Simulation summary

Within MACE-MPA-0+D3(BJ) (machine-learned potential), La2PbSnO6 (space group R-3) (remark: without LO-TO splitting) is found to have a highest zone-center phonon frequency of 571 cm-1.